DFT results

formula	space group	theory	remark	formation enthalpy [eV/atom]
HgAt2	I-42d	DFT-PBEsol	-	-0.37
orthorhombic AlBiTe	Cmc2_1	PET-OMat-S (machine-learned potential)	-	-0.09
epsilon-Au3In	-	DFT-PBEsol	-	-0.14
trigonal As2GaIn3Sb2	P3m1	MACE-MPA-0 (machine-learned potential)	-	-0.16
tetragonal NiPt6Ru	I4/mmm	MACE-MPA-0 (machine-learned potential)	-	-0.02
Au6InAl	P4/mmm	DFT-HSE06	-	-0.16
tetragonal Pd3PtSi4Zr2	P-4m2	SCAN	doubtful: it includes the strain energy of another functional's geometry	-0.88
tetragonal B2MgNi2	I4/mmm	TM	-	-0.25
monoclinic AsSc4Te4	C2/m	rVV10	doubtful: it includes the strain energy of another functional's geometry	-1.21
HgBe2S2Te	P3m1	DFT-r2SCAN	-	-0.55
orthorhombic AuGe4La2Ni	Amm2	mBEEF	doubtful: it includes the strain energy of another functional's geometry	-0.81
rhombohedral AsCuSSi	R3m	DFT-r2SCAN	-	-0.37
Mn2Mo	P63/mmc	DFT (LDA)	doubtful: it includes the strain energy of another functional's geometry	-0.12
rhombohedral Mg3O6Sc2	R3m	DFT-PBEsol	-	-3.08
rhombohedral AuBa2BrS2	R-3m	DFT (LDA)	doubtful: it includes the strain energy of another functional's geometry	-1.63
hexagonal Ni7Re	P-6m2	vdW-DF	doubtful: it includes the strain energy of another functional's geometry	0.08
orthorhombic AlSc6Zn5	Cmmm	DFT (LDA)	-	-0.43
SnSi7C2Ge6	R3m	rev-vdW-DF2	doubtful: it includes the strain energy of another functional's geometry	0.26
tetragonal BCu4Ni2Ti2	I4/mmm	DFT-PBEsol	-	-0.04
tetragonal Ga4Pd3Sr2Zn	P-4m2	AM05	doubtful: it includes the strain energy of another functional's geometry	-0.60
Mg2PbZn2Te5	R3m	DFT-PBEsol	-	-0.48
tetragonal Ag4PtSc5	P4/mmm	optB86b-vdW	doubtful: it includes the strain energy of another functional's geometry	-0.49
tetragonal NbSbSc2	P4/mmm	DFT-PBEsol	-	-0.37
rhombohedral Cu6F8Sr	R-3	PET-MAD-S 1.6 (machine-learned potential)	-	-1.74